Hf0.89Si0.06Ta0.05O2.025 glass / r2SCAN (remark: a learned potential made the glass) / static k value 18.291
amorphous Bi10Te90 oxide / r²SCAN with HSE06's shift (remark: a learned potential made the glass) / calculated Eg (Tauc) 3.481 eV / RI at 633 nm 2.219
O0.5714Al0.2857Mg0.1429 glass, electrons trapped by the film itself, site-to-site average / HSE06 (remark: this method missed its lab check; a learned potential made the glass; only 2 of 6 sites gave a value) / vertical charge transition level above the VBM, charge -1 to -2 6.37 eV / vertical charge transition level below the CBM, charge -1 to -2 -1.13 eV
Si0.63Al0.27B0.1O1.815 glass / r²SCAN+rVV10 (remark: a learned potential made the glass; this method failed its lab check; its conductivities tend to be low) / harmonic (Allen-Feldman) thermal conductivity at 600 K 1.09 W/(m K)